Calculated properties

An F atom (bonded to C, and to Hf of the surface) of intact adsorbed CH2F2 on hydroxylated monoclinic HfO2(-111), with 2.3 terminal OH and 2.3 bridging OH per nm² (coverage 0.76 per nm²) was studied in PBEsol ΔSCF on r2SCAN+rVV10 geometries (remark: its lab check passed, but had no case like this), where its core-level F 1s binding energy (from the vacuum level of the adsorbate-free surface, calibrated to one measured line) equals 692.94 eV.

Within HSE06 ΔSCF on r2SCAN+rVV10 geometries, a surface F atom (bonded to Al; 0.1 Å below the adsorbate-free surface's top heavy atom; one of 3 alike) beside intact adsorbed HBr on (0001)-oriented AlN with three-quarters of a monolayer of fluorine atoms, referenced to the topmost aluminum layer (coverage 1.00 per nm²) (remark: its lab check passed, but had no case like this; the slab has an unscreened polarization field; the slab's own field lowers the top's lines by roughly 0.55 eV against the substrate's; at best metastable, as a reacted form is lower; a bond of the surface opens) is found to have a core-level F 1s binding energy (from the vacuum level of the adsorbate-free surface, calibrated to one measured line) of 690.26 eV.

A surface F atom (bonded to Hf of the adsorbate; 0.7 Å above the adsorbate-free surface's top heavy atom) beside reacted HfCp(NMe2)3 (split into C9H17FHfN2 (with F from the slab, with no bond to the surface) and C2H6N (on Si)) on F–Si(100)(2×1) with one Si–F bond per dimer atom (coverage 0.85 per nm²) was studied in HSE06 ΔSCF on r2SCAN+rVV10 geometries (remark: its lab check passed, but had no case like this; other products may be lower), where its core-level F 1s binding energy (from the vacuum level of the adsorbate-free surface, calibrated to one measured line) equals 689.83 eV.

Within r2SCAN ΔSCF on r2SCAN+rVV10 geometries, an F atom (bonded to Mo; one of 3 alike) of intact adsorbed MoF6 on bare h-La2O3(0001) (coverage 0.83 per nm²) (remark: its lab check passed, but had no case like this; partly dissociated, with a bond stretched by over 18%; at best metastable, as a reacted form is lower; a bond of the surface opens; a little less sure, as it converged slowly) is found to have a core-level F 1s binding energy (from the vacuum level of the adsorbate-free surface, calibrated to one measured line) of 689.39 eV.